First-principles data

Ti(CH3CH(CH3)OH)(CH3CH(CH3)O)3N adsorbed on N/Ti-terminated TiN(100) by optB88-vdW//rev-vdW-DF2 (remark: the same calculation in rev-vdW-DF2 missed its lab check) → formation energy relative to Ti(s), CH4(g), H2O(g), NH3(g) and H2(g) 0.48 eV
a-InZnO (In:Zn = 1:2), O atom (bonded to 2 In and 2 Zn; 3.51 Å from the defect) at an O vacancy holding one H (charge +1; as H on metal; the missing O was bonded to 2 In and 2 Zn; nearest metals Zn at 2.0 Å, Zn at 2.1 Å, In at 2.1 Å, In at 2.4 Å and Zn at 3.4 Å) by r2SCAN meta-GGA (remark: such values missed their lab check; a learned potential made the glass) → ¹⁷O quadrupolar coupling constant C_Q 2.10 MHz, EFG asymmetry parameter η 0.47